Simulation summary

- rhombohedral Cu1 Ge1 P1 S1 (R3m, #160), at the lattice parameters of CuGePSe: MS2 density of electronic states g(E) within roughly 0.2 eV on either side of the Fermi level 0.051 states/eV per atom
- rhombohedral Mo3 Nb1 Ta2 (R-3m, #166), at the lattice parameters of Hf2NbMo3: GGA-PBEsol density of electronic states g(E) within roughly 0.2 eV on either side of the Fermi level 0.743 states/eV per atom, Drude plasma energy ħω_p averaged over directions 4.171 eV, in-plane Drude plasma frequency 4.287 eV, ħω_p,c 3.928 eV, mean ρ0 × λ over crystal directions 12.81 10⁻¹⁶ Ω m², resistivity–mean free path product in the basal plane 12.45 10⁻¹⁶ Ω m²